1. clean (100) surface of MgO, reacted HF (split into F (on Mg) and H (on O)), coverage 0.71 per nm²: r2SCAN on r2SCAN+rVV10 geometries (remark: other products may be lower) E_vac(with adsorbate) − E_vac(without adsorbate) 0.52 eV
2. a-InGaZnO4 at a low density of 5.53 g/cm³, O atom (bonded to 3 Ga at 1.82 to 2.10 Å), defect-free, quenched sample 1: HSE06 on r2SCAN geometries (remark: such values missed their lab check; a learned potential made the glass) oxygen-17 quadrupolar coupling C_Q 5.41 MHz
3. hydroxylated monoclinic HfO2(001), with 7.6 bridging OH per nm², band of the O-H stretch of hydrogen-bonded OH bonded to two Hf (the lower in wavenumber of 2 such; one mode per cell) at the reacting site after the step O-H* + SiMe3(NMe2) → O-SiMe3* + HNMe2, 1.1 nm² cell: r2SCAN+rVV10 (remark: such values missed their lab check in r2SCAN+rVV10; the product may have lower forms) band position (harmonic approximation) 3264 cm-1, harmonic freq. (deuterated, H → D) 2378 cm-1
4. gas-phase protolysis Cu(Me-amd) + N2H4 → Cu(NH2NH) + HMe-amd, HMe-amd: N,N'-dimethylacetamidine, Me-amd: N,N'-dimethylacetamidinate: ωB97M-V//ωB97X-D3(BJ) (remark: this method missed its lab check on activation energies; the saddle lies below the separated products) enthalpy of activation at 298 K (singlet pathway, from separated reactants) -76.5 kJ/mol
5. non-crystalline In–Ga–Zn oxide with [In]:[Ga]:[Zn] = 2:1:1, O atom (bonded to 1 In, 1 Ga and 1 Zn; to 2 In and 1 Zn without the defect; 2.48 Å from the defect) at an O vacancy holding one H (charge -1; as H on metal; the missing O was bonded to 1 In and 2 Ga; nearest metals Ga at 1.8 Å, In at 2.1 Å, Ga at 2.7 Å, In at 3.2 Å and Zn at 3.3 Å): LAK on r2SCAN geometries (remark: such values missed their lab check; a learned potential made the glass; it may ionize in a larger cell; metals trap two of the electrons, and in HSE06 such forms are almost never as stable as charge +1; includes a lasting rearrangement of the glass) oxygen-17 quadrupolar coupling C_Q -3.36 MHz
6. an adlayer of Al(CH3) on Al-terminated γ-TiAl(110), 1.37 nm² cell: RPBE//rev-vdW-DF2 (remark: not checked against measurements) mean energy of formation per adsorbate from Al(s), CH4(g) and H2(g) at 0.7 per nm² -0.04 eV, mean energy of formation per adsorbate from Al(s), CH4(g) and H2(g) at 4.4 per nm² 0.07 eV, mean energy of formation per adsorbate from Al(s), CH4(g) and H2(g) at 5.8 per nm² 0.28 eV, mean energy of formation per adsorbate from Al(s), CH4(g) and H2(g) at 7.3 per nm² 0.45 eV, mean energy of formation per adsorbate from Al(s), CH4(g) and H2(g) at 8.8 per nm² 0.58 eV, mean energy of formation per adsorbate from Al(s), CH4(g) and H2(g) at 9.5 per nm² 0.74 eV
7. Sb6 cluster on H-terminated Si(111) (one H per top Si atom), lowest flat-lying form: r2SCAN+rVV10 (remark: the flat form isn't level) minimum intra-cluster Sb-Sb bond length 2.67 Å, shortest interatomic distance to H in the surface 2.82 Å, cluster net charge from Bader analysis 0.09 e, net spin magnetization of the cluster by Hirshfeld partitioning 0.1 μ_B, cluster–substrate binding energy excluding the relaxation of the detached cluster (positive = bound) 0.71 eV
8. clean (100) surface of TiN, C atom (bonded to 3 H and Si; one of 3 alike) of intact adsorbed SiMe3(OEt), coverage 0.86 per nm²: PBEsol ΔSCF on r2SCAN+rVV10 geometries (remark: its lab check passed, but had no case like this; the hole is probably overscreened in this small cell) E_B(C 1s) (E_F = 0, calibrated to one experimental line) 285.58 eV
9. OH-terminated amorphous SiO2 (4.1 OH nm⁻²), reaction O-H* + Hf(NMe2)4 → O-Hf(NMe2)3* + HNMe2 (Hf(NMe2)4 = tetrakis(dimethylamido)hafnium) at a full inhibitor layer of trimethoxy(propyl)silane (bound by Si(nPr)(OMe)3 + H* → SiC5H13O2* + CH4O; 2.8 per nm²), 1.45 nm² cell: rev-vdW-DF2//r2SCAN+rVV10 (remark: not checked against measurements; from a constrained structure, not a true saddle; one patch of a glass that a learned potential made; the slab has a lower form) E_TS relative to the separated reactants 2.05 eV, activation barrier from the adsorbed state 2.68 eV
10. AlIr (No. 221), isolated [111] nanowire with a diameter of 0.57 nm, made, 10 atoms per repeat, as Al5Ir5: r2SCAN smeared DOS at E_F (Fermi level inside the gap) 0.324 states/(eV atom)
11. gas-phase dissociative ionization e⁻ + SnMe2(OMe) → SnMe2⁺ + OCH3 + 2 e⁻: PBE0-D3(BJ)//ωB97X-D3(BJ) (remark: not checked against measurements) thermodynamic energy threshold E_thr at 0 K 9.73 eV
12. non-crystalline In–Ga–Zn oxide with [In]:[Ga]:[Zn] = 4:1:1, Ga atom (bonded to 5 O at 1.88 to 2.00 Å), defect-free, quenched sample 2: HSE06 on r2SCAN geometries (remark: such values missed their lab check; a learned potential made the glass) C_Q (e²qQ/h) of ⁷¹Ga 7.8 MHz